Compound & Symmetry & Method & Remark & Result \\
\hline
LiF(001) with a Pd(001) overlayer & - & r2SCAN+rVV10 with HSE06 band edges & - & electron barrier 6.83 eV \\
ZnWO4(010) with a Cd(0001) overlayer & - & r2SCAN+rVV10 & this method failed a lab check: a work of adhesion's change between two substrates & work of separation 0.490 J/m²; work of adhesion (at most twice the metal's surface energy) 0.493 J/m²; contact angle 85.8 degrees \\
B4C & P-1, #2 & DFT (r2SCAN) & - & electronic permittivity by r2SCAN 6.78 \\
ZnCr5Se8 & F-43m & DFT (r2SCAN) & - & formation energy -0.8 eV per atom \\